Crystal & Case & Functional & Remark & Segregation energy from the same sort of site in bulk CoSi2 (negative if bound) (most stable site) [eV] \\
\hline
Ni on the Co site at the Σ11 (113)[1-10] symmetric tilt grain boundary of fluorite-structured CoSi2 & boundary loaded with 1.07 solute atoms per nm² & RPBE & not checked against measurements; the solute's site lies off the boundary plane & 0.09 \\